{"compound": "CaCu3S3 (11-26)", "space_group": "R-3, No. 148", "method": "r2SCAN", "surface energy [J m⁻²]": 0.5}
{"compound": "RuIr3O8 (001)", "space_group": "Immm, No. 71", "method": "r2SCAN", "surface energy [J m⁻²]": 1.6}
{"compound": "In4Sb3Se (001)", "space_group": "I4/mmm, No. 139", "method": "r2SCAN+rVV10", "surface energy [J m⁻²]": 0.5}
{"compound": "SrMg2Bi2 (10-12)", "space_group": "P-3m1, No. 164", "method": "r2SCAN", "surface energy [J m⁻²]": 0.6}
{"compound": "Ca2AsBr (0001)", "space_group": "R-3m, No. 166", "method": "r2SCAN+rVV10", "surface energy [J m⁻²]": 0.5}
{"compound": "Fe5B2 (11-1)", "space_group": "C2/c, No. 15", "method": "r2SCAN", "surface energy [J m⁻²]": 2.5}
{"compound": "SrRhP", "space_group": "P213", "system": "(221) surface", "method": "r2SCAN", "surface energy [J m⁻²]": 1.2}
{"compound": "Os2TaAl (110)", "space_group": "Fm-3m, No. 225", "method": "r2SCAN", "surface energy [J m⁻²]": 3.1}
{"compound": "Li2Pr2Cu15 (01-11)", "space_group": "R-3m, No. 166", "method": "r2SCAN", "surface energy [J m⁻²]": 1.3}
{"compound": "TbB2C2", "space_group": "P4/mbm", "system": "(112) surface", "method": "r2SCAN", "surface energy [J m⁻²]": 1.9}
{"compound": "Sr4OF6", "space_group": "P42/nmc", "system": "(111) surface", "method": "r2SCAN", "surface energy [J m⁻²]": 0.7}
{"compound": "Hg2BeTe3 (100)", "space_group": "Imm2, No. 44", "method": "r2SCAN", "surface energy [J m⁻²]": 0.2}
{"compound": "Hf2GaN (10-10)", "space_group": "P6_3/mmc, No. 194", "method": "r2SCAN+rVV10", "surface energy [J m⁻²]": 1.9}
{"compound": "ScZr4N4 (110)", "space_group": "I4/m, No. 87", "method": "r2SCAN", "surface energy [J m⁻²]": 2.1}
{"compound": "HoBiO3", "space_group": "R3c", "system": "(11-23) surface", "method": "r2SCAN", "remark": "perhaps lowered by a distortion", "surface energy [J m⁻²]": 1.0}
{"compound": "hexagonal Laves phase ReBe2 (11-20)", "method": "r2SCAN", "surface energy [J m⁻²]": 3.1}